Computed values

compound & space group & system & functional & volume [Å³ per atom] \\
\hline
SnScAlO4 & R3m & at 4 GPa & PBEsol & 11.9 \\
FeCuBaYO$_{5}$ & P4mm & - & PBEsol & 12.5 \\
NbScO$_{4}$ & P$\bar{4}$m2 & - & PET-OMat-S+D3(BJ) (machine-learned potential) & 10.7 \\
MgGeZn$_{2}$O$_{4}$ & Cm & - & MACE-MPA-0 (machine-learned potential) & 13.0 \\